{"formula": "orthorhombic ordered Hf0.5Zr0.5O2", "sg": "Pmn21", "xc": "MACE-MPA-0 (machine-learned potential)", "E_mix (ref. HfO2 and ZrO2, both Pnma) [meV per atom]": -0.590}